First-principles data

Task: estimate the r2SCAN+rVV10 result for Bi substituting for Sn in CaSnO3 [Pnma] (1 in 8).
Answer: total spin moment ms of the cell 1 μ_B and largest local magnetic moment (spin contribution) 0.160 μ_B

Q: What does DFT (r2SCAN) give for Gd substituting for Nb in B-Nb2O5 [C2/c] (1 in 8)?
A: The total spin moment ms of the cell is 5 μ_B and the largest local magnetic moment (spin contribution) is 6.732 μ_B.